DFT results

monoclinic TcRb₂Br₂I₄ (001) in C2/m, 18.9 Å film; TASK (remark: doubtful: a label or description may not fit the structure that was computed); work function φ 5.23 eV
monoclinic ordered In₀.₂Ga₀.₈As (010) in Cm, 6.1 Å film; PBEsol; surface energy σ 0.68 J/m²
MnCu4In in P63mc, neutral Mn-on-In antisite, 36-atom cell, from the pure elements; SOGGA (remark: doubtful: it includes the strain energy of another functional's geometry); formation energy E_f 1.47 eV
SrRuFeO6 in P312, (11-20) surface, 5.0 Å film; PBEsol+SOC; conduction band minimum below the vacuum level 5.39 eV
monoclinic AgLa₂P₂O in C2/m; MS0 (remark: doubtful: it includes the strain energy of another functional's geometry); ΔH_f -1.80 eV atom⁻¹
tetragonal intermetallic Sr₂Au₄ZnAl₃ in P4̄m2; AM05; near-Fermi-level density of states (DOS, window half-width ≈ 0.4 eV) 0.498 states/eV per atom
orthorhombic MgRuAs (magnesium ruthenium arsenide) in Pnma; r2SCAN-L; near-Fermi-level density of states (DOS, window half-width ≈ 0.4 eV) 0.446 states/eV per atom
orthorhombic YScO₃ (yttrium scandium oxide) in Pnma, hafnium atom occupying an yttrium lattice site, 1 in 8; DSH; calculated largest energy gap near the Fermi level 5.491 eV; calculated occupied-unoccupied gap 1.946 eV; net spin magnetisation per cell 1 μB; largest atomic spin magnetic moment 0.258 μB; vs experimental value: YScO3 (amorphous): band gap 6.0 eV (film)
HBiSe2O6, neutral O vacancy (site 5 of 6) in a sheet, 30-atom cell; r2SCAN (remark: doubtful); ionization energy 5.01 eV
monoclinic MgCd₂Se₃ (magnesium cadmium selenide) in C2/m, (100) surface, 11.8 Å film; PBEsol; ionization energy 4.94 eV
CoPt2Ni4 in C2/m; HISS; near-Fermi-level density of states (DOS, window half-width ≈ 0.2 eV) 0.293 states/eV per atom; spin polarisation of the electronic states near the Fermi level -26.82 %; largest atomic spin magnetic moment 2.376 μB
IrRhAl4, (010) film, about 7 Å thick (on the ordered crystal's own axes); PBEsol+DMFT; long-time d-shell moment in the paramagnet (maximum over sites) 0.049 μB; largest instantaneous d-shell moment m_inst 1.123 μB; quasiparticle mass renormalization 1.019
rhombohedral intermetallic ZrNb₂Fe₉ in R3̄m, neutral iron-on-niobium antisite defect, 36-atom cell, from the pure elements; PBEsol; formation energy E_f 1.23 eV
tetragonal intermetallic Tm₂Au₂In in P4/mbm; PBEsol; a 7.759 Å; cell length c 3.780 Å; ρ 12.36 g/cm3; ⟨d_NN⟩ 2.892 Å; smallest interatomic separation 2.815 Å
orthorhombic Ag₃PSe₄ (100) in Pmn2₁, 11.8 Å film; MACE-MPA-0 (machine-learned potential); surface energy σ 0.22 J/m²
tetragonal intermetallic Ti₂MoFe in P4/mmm; PBEsol; elastic modulus C13 134.2 GPa; elastic modulus C33 305.4 GPa; elastic modulus C44 64.15 GPa; Poisson's ratio (Voigt–Reuss–Hill average) 0.344; aggregate compressional wave velocity V_P 6.220 km s⁻¹; v_t (polycrystal) 3.029 km s⁻¹
orthorhombic CaNbO₃ (calcium niobium oxide) in Pnma, (001) surface, 10.9 Å film; r2SCAN; work function φ 2.80 eV
monoclinic intermetallic Ti₄MoBi (010) in C2/m, 3.4 Å film; r2SCAN; calculated E_g 0.00 eV
orthorhombic intermetallic CaPdCd in Pnma, neutral calcium-on-cadmium antisite defect, 24-atom cell, from the pure elements; OFR2 (remark: doubtful: it includes the strain energy of another functional's geometry); formation energy E_f 0.30 eV
SrIr2P2 in P32, Pt substituting for Ir (site 2 of 2), 1 in 18; HSE06; substitution energy E_sub 0.57 eV
tetragonal intermetallic TaNbSn (100) in I4mm, 5.3 Å film; HSE06 (remark: doubtful: it includes the strain energy of another functional's geometry); surface energy σ 2.38 J/m²
orthorhombic CuSiO₃ in Pmma, scandium atom occupying a copper lattice site, 25% Sc; r2SCAN+rVV10 (remark: not the ground state; doubtful: the moment doesn't fit the electron count, so bands are partly filled on this k-mesh); net spin magnetisation per cell 1.667 μB; largest atomic spin magnetic moment 0.656 μB
Ca2Zn4AlGe3 in P-4m2, Cd substituting for Zn (site 3 of 3), 1 in 16; r2SCAN; substitution energy E_sub 0.57 eV
Ta2Nb5 in C2/m, Sn substituting for Nb (next to 9 Nb and 5 Ta), 1 in 20; r2SCAN+SOC; near-Fermi-level density of states (DOS, window half-width ≈ 0.4 eV) 1.160 states/eV per atom